r2SCAN meta-GGA run on scandium indium oxide Sc2In4O9 (P-3c1, trigonal) finished: shear modulus = 73 GPa, Young modulus = 192 GPa
r2SCAN meta-GGA run on rammelsbergite (As2Ni) (Pnnm, orthorhombic) finished: shear modulus = 66 GPa, Young modulus = 169 GPa